Computed values

When RbLi2SbI6 (R-3) is calculated with r2SCAN+rVV10, the electron density of states mass is 9.1 m_e, the effective density of conduction states at 300 K is 6.9e+20 per cm³, the distance to the next conduction band is 0.00 eV, the hole mass is 2.2 m_e, the hole density of states mass is 9.2 m_e and the effective density of valence states at 300 K is 7e+20 per cm³.
We ran r2SCAN+rVV10 on monoclinic Ag(C<sub>4</sub>H<sub>4</sub>N<sub>2</sub>)(NO<sub>2</sub>) (C2/c, No. 15) and found that its electron density of states mass is 1.5 m_e, its effective density of conduction states at 300 K is 4.4e+19 per cm³, its distance to the next conduction band is 0.54 eV, its hole mass is 2.4 m_e, its hole density of states mass is 3.7 m_e and its effective density of valence states at 300 K is 1.8e+20 per cm³.
We ran r2SCAN+rVV10 on monoclinic KSr<sub>2</sub>LaSe<sub>4</sub> (P2/m, No. 10) and found that its electron density of states mass is 0.74 m_e, its effective density of conduction states at 300 K is 1.6e+19 per cm³, its distance to the next conduction band is 1.22 eV, its hole mass is 1.1 m_e, its hole density of states mass is 1.6 m_e and its effective density of valence states at 300 K is 5.3e+19 per cm³.
When triclinic C<sub>12</sub>H<sub>19</sub>N<sub>5</sub>O<sub>2</sub> (P-1, No. 2) is calculated with r2SCAN+rVV10, the electron density of states mass is 6.1 m_e, the effective density of conduction states at 300 K is 3.8e+20 per cm³, the distance to the next conduction band is 0.14 eV, the hole mass is 11 m_e, the hole density of states mass is 9.5 m_e and the effective density of valence states at 300 K is 7.3e+20 per cm³.
When orthorhombic FeSO<sub>3</sub> (Pnma, No. 62) is calculated with r2SCAN+U, the electron density of states mass is 5.4 m_e, the effective density of conduction states at 300 K is 3.1e+20 per cm³, the distance to the next conduction band of its spin is 0.03 eV, the hole mass is 5.4 m_e, the hole density of states mass is 6.3 m_e and the effective density of valence states at 300 K is 4e+20 per cm³.
We ran r2SCAN+rVV10 on monoclinic Cs<sub>2</sub>CeNp<sub>2</sub>S<sub>6</sub> (C2/m, No. 12) and found that its electron density of states mass is 13 m_e, its effective density of conduction states at 300 K is 1.1e+21 per cm³, its distance to the next conduction band of its spin is 0.01 eV, its hole density of states mass is 20 m_e, its effective density of valence states at 300 K is 2.3e+21 per cm³ and its distance to the next valence band of its spin is 0.46 eV.
We ran r2SCAN+rVV10 on orthorhombic K<sub>2</sub>TiSeS<sub>2</sub> (Cmcm, No. 63) and found that its electron density of states mass is 2.5 m_e, its effective density of conduction states at 300 K is 1e+20 per cm³, its distance to the next conduction band is 0.70 eV, its hole mass is 0.76 m_e, its hole density of states mass is 1.3 m_e and its effective density of valence states at 300 K is 3.5e+19 per cm³.
We ran r2SCAN+rVV10 on monoclinic C<sub>4</sub>H<sub>4</sub>N<sub>6</sub>O<sub>2</sub> (P2<sub>1</sub>/c, No. 14) and found that its electron density of states mass is 4.3 m_e, its effective density of conduction states at 300 K is 2.2e+20 per cm³, its distance to the next conduction band is 0.28 eV, its hole mass is 4.4 m_e, its hole density of states mass is 9.9 m_e and its effective density of valence states at 300 K is 7.8e+20 per cm³.